Crystal & Space group & Case & Functional & Remark & E$_{vac}$ − E$_{VBM}$ [eV] \\
\hline
(010)-oriented Sr$_3$P$_4$ surface & Fdd2 & 12.9 Å thin film & rSCAN & - & 3.40 \\
(110)-oriented B1 LiH surface & - & 8.5 Å thin film & LDA & - & 4.51 \\
TiPI & P3m1 & nanosheet, 1L & r2SCAN & doubtful & 4.85 \\
(10$\bar{1}$0)-oriented 4H-SiC surface & - & d$_{slab}$ = 10.7 Å, hydrogen termination & BLYP & - & 4.87 \\
(11$\bar{2}$0)-oriented Mg$_2$AsCl surface & R3m & 4.4 Å thin film & PBEsol & - & 5.38 \\
Sb2SSeTe & R3m & sheet, 1 layer & PBE+D3 & doubtful & 5.44 \\
(100)-oriented monoclinic Ga$_2$O$_3$ surface & - & 18.2 Å thin film & LDA & - & 7.39 \\
ferroelectric LiTaO3 & R3c & (11-20) surface, 5.2 Å film & PBE & - & 6.31 \\